First-principles data

Within PBEsol, Sb substituting for Se in CaSeO3 [P21/c] (1 in 8) (remark: doubtful: two programs disagree under PBEsol) is found to have a substitution energy of 0.56 eV.
A neutral B vacancy defect (Vac_B) in SrRh2B2N [I4/mmm, No. 139] (vs. pure elements, 30 atoms/cell) was studied in r2SCAN, where its defect formation energy equals 4.18 eV.
Ca6AgGa5 [Cmmm] was studied in HSE12s, where its density of states within about 0.4 eV of the Fermi level equals 0.401 states/eV per atom.
a CeAgSi2(001) slab [Cmcm, No. 63] (6.2 Å thick film) was studied in PBEsol, where its density of states within about 0.2 eV of the Fermi level equals 2.115 states/eV per atom, its spin polarisation near the Fermi level equals 63.52 % and its largest spin moment on one atom equals 0.797 μB.
An Au-for-Rh substitution (Au_Rh) in ordered RhGa0.25Al0.75 [P4/mmm, No. 123] (1/16 substitution) was studied in LDA (remark: doubtful: it includes the strain energy of another functional's geometry), where its substitution energy equals 2.18 eV.
a SrSn2Te3(010) slab [C2/m, No. 12] (6.8 Å thick film) was studied in HISS (remark: doubtful: it includes the strain energy of another functional's geometry), where its surface energy equals 0.58 J/m2.
Within HSE06, CoNi2Cu3Al6 [Cmmm, No. 65] is found to have a density of states within about 0.4 eV of the Fermi level of 0.193 states/eV per atom, a spin polarisation near the Fermi level of -12.79 % and a largest spin moment on one atom of 1.377 μB.
ordered In0.8Ga0.2P0.8As0.2 [I-4m2, No. 119] was studied in HISS+SOC, where its calculated smallest direct gap equals 1.597 eV and its hole mass (harmonic mean over directions) equals 0.210 m_e.
Within HISS, a Se-for-S substitution (Se_S) (site 3 of 8) in NbWS4 [R3m, No. 160] (1/24 substitution) is found to have a density of states within about 0.4 eV of the Fermi level of 0.303 states/eV per atom.
Within HISS+SOC, a KAuCl2(100) slab [C2/m, No. 12] (12.2 Å thick film) is found to have a calculated band gap of 5.45 eV.
The (101) surface of L10 VIr [P4/mmm] (4.4 Å film) was studied in r2SCAN (remark: doubtful), where its density of states within about 0.2 eV of the Fermi level equals 1.143 states/eV per atom.
A free-standing 2D crystal of Hf3S2SeTe3 [P31m, No. 157] (1-layer) was studied in LDA, where its density of states within about 0.2 eV of the Fermi level equals 0.231 states/eV per atom.
Within HSE12s, a Hf4C2AsTe(11-20) slab [P-6m2, No. 187] (8.6 Å thick film) is found to have a work function of 3.94 eV.
A slab model of the (110) surface of CuGeP2 (~8 Å thick, indexed on the ordered crystal's axes, outermost P replaced by Sb) was studied in LDA, where its density of states within about 0.2 eV of the Fermi level equals 0.257 states/eV per atom.
a Tl2PdClBr3(010) slab [Amm2, No. 38] (10.1 Å thick film) was studied in r2SCAN, where its surface energy equals 0.18 J/m2.
BaSrLaFeO6 [F-43m, No. 216] was studied in HSE06 (remark: not the ground state), where its energy of formation equals -2.39 eV/atom.